{"compound": "Al₂SiO₅", "space_group": "I4₁/amd, #141", "system": "temperature: 300", "method": "r2SCAN", "lattice thermal conductivity along the c axis at 300 K (BTE, r2SCAN) [W/mK]": 9.66, "expt.": "Al2SiO5 (sillimanite, Pnma): thermal conductivity = 9.1 W/(m K) (293 K)"}